With r2SCAN on r2SCAN+rVV10 geometries, we obtain for a surface Ir atom (bonded to 9 Ir, and to F of the adsorbate; level with the adsorbate-free surface's top heavy atom; one of 2 alike) beside reacted NF3 (split into FN (on Ir) and 2 × F (on Ir)) on Ir(111) (clean surface) (adsorbed at a surface density of 0.98 × 10¹⁴ per cm²) (remark: other products may be lower) a Bader atomic charge q(Ir) in the electronic ground state of 0.32 e and a Bader charge of Ir with the core hole (hole charge included) of 0.13 e. Calculations on an O atom (bonded to 4 Ga; 2.66 Å from the defect) at an O vacancy holding two H (charge 0; as two H on metals; the missing O was bonded to 3 Ga; nearest metals Ga at 1.7 Å, Ga at 1.9 Å, Ga at 2.1 Å, Ga at 2.9 Å and Ga at 3.2 Å) in a-Ga2O3 with r²SCAN (remark: such values missed their lab check; a learned potential made the glass) yield a ¹⁷O quadrupole coupling constant (C_Q) of 3.29 MHz and an asymmetry parameter η of the electric field gradient tensor of 0.27. Calculations on removal of one neutral hydrogen atom from AlH2(AsH3)⁺ in vacuum to leave AlH(AsH3)⁺ with ωB97M-V//ωB97X-D3(BJ) (remark: not checked against measurements) yield a dissociation energy at 0 K of 3.46 eV. Calculations on O solute at the Σ7(321)[-111] STGB of fcc Rh (one impurity atom per 0.81 nm²) with GGA-PBEsol (remark: only its sign in r2SCAN was checked against measurements) yield a Rice-Wang embrittlement energy per solute atom, signed negative for embrittlers and positive for cohesion enhancers, solute at its lowest-energy site on either fracture surface of -2.46 eV. Calculations on the transition state of the gas-phase ligand exchange TiCpCl3 + Al(CH3)3 → Ti(CH3)CpCl2 + Al(CH3)2Cl (singlet PES, step 1/2) with ωB97X-D3(BJ) yield an Al–Cl distance (bond formed in the reaction) of 2.33 Å and an Al-Cl Mayer bond order (bond formed by the reaction) of 0.47. Calculations on the reaction O-H* + O-AlMe2* → (O)2AlMe* + CH4 (later ligand exchange; following O-H* + AlMe3 → O-AlMe2* + CH4; the grafted Al is bonded to one O and one OH of the surface) on amorphous SiO2 with 4.1 OH/nm² (A = 1.45 nm² per surface cell) with rev-vdW-DF2//r2SCAN+rVV10 (remark: not checked against measurements; one patch of a glass that a learned potential made) yield a reaction energy to the separated products of -0.71 eV, an energy of reaction to the adsorbed products (desorption not included) of -1.00 eV and a desorption energy of the gas-phase product of 0.29 eV. Calculations on free-standing 2H-WSe2 monolayer containing Ti_W beside V_Se with HSE (remark: the spin is unsure; such sites, shapes and spins missed their lab check) yield a net spin magnetic moment (q = +1) of 1 μ_B and a net spin magnetic moment (q = 0) of 2 μ_B. Calculations on one H2 molecule in HfSiO4 (amorphous) (diffusion bottleneck of a single cell, in an Hf3Si2O5 ring, centered 2.06 Å from the closest atom of the guest-free glass, closest contact d(H–O) = 2.22 Å) with transition-state theory on r2SCAN+rVV10 (remark: not checked against measurements; a learned potential made the glass; the top is approximate, as no saddle converged; uncertain by an order of magnitude or more; a real film may be far more permeable) yield a decadic logarithm of the gas permeability coefficient in mol·m⁻¹·s⁻¹·Pa⁻¹ for that cell at infinite dilution and 25 °C of -24.4, a decadic logarithm of the gas permeability coefficient in mol·m⁻¹·s⁻¹·Pa⁻¹ for that cell at infinite dilution and 200 °C of -20.3, a decadic logarithm of the gas permeability coefficient in mol·m⁻¹·s⁻¹·Pa⁻¹ for that cell at infinite dilution and 400 °C of -18.2 and a decadic logarithm of the gas permeability coefficient in mol·m⁻¹·s⁻¹·Pa⁻¹ for that cell at infinite dilution and 900 °C of -16.1. Calculations on the aqueous reaction HF + H6O10Si6 (SMILES O[Si]12O[SiH]3O[SiH]4O[SiH](O3)O[SiH](O[SiH](O4)O1)O2) → H7FO10Si6 (SMILES O[SiH]1O[SiH]2O[SiH](O1)O[SiH]1O[SiH](O2)O[Si](O)(F)O1) (1 M undissociated species in pure water, implicit solvent only) with DLPNO-CCSD(T)/CBS//B3LYP-D4 plus ωB97M-V/SMD solvation (remark: checked against only a few measurements; the continuum hydrates HF too weakly) yield a ΔG of reaction (25 °C) of -15.7 kJ/mol. With r²SCAN, we obtain for an O atom (bonded to 3 In; 3.83 Å from the defect) at interstitial H (charge -1; as a hydroxyl; nearest metals In at 2.6 Å, Zn at 2.6 Å, In at 2.6 Å, In at 2.6 Å and Zn at 2.7 Å) in amorphous phase of In-Ga-Zn-O with 2:1:1 cation stoichiometry (remark: such values missed their lab check; a learned potential made the glass; it may ionize in a larger cell; metals trap two of the electrons, and in HSE06 such forms are almost never as stable as charge +1) a ¹⁷O quadrupole coupling constant (C_Q) of 4.31 MHz and an asymmetry parameter η of the electric field gradient tensor of 0.25. With scalar-relativistic r2SCAN, we obtain for the isolated neutral H–Mg diatomic system (lowest state found, E_int/V_nn, with V_nn the nuclear repulsion energy) (remark: not checked against measurements) a screening function at an interatomic distance of 1.2 Å of 0.00570, a screening function at an interatomic distance of 1.3 Å of -0.00175 and a screening function at an interatomic distance of 1.4 Å of -0.00736. Calculations on gaseous TaH2Cl2⁺ (singlet, cation of: dichlorodihydridotantalum) with ωB97X-D3(BJ) yield a zero-point vibrational energy of 0.455 eV, a min. harmonic vib. freq. of 109 1/cm and a max. harmonic vib. freq. of 2037 1/cm.